DFT results

CaB₆ (Pm-3m), under uniaxial strain of -0.75% in the [001] direction by DFT-PBE -> elastic strain energy 0.834 meV atom⁻¹, σ (uniaxial, tension positive) -3.249 GPa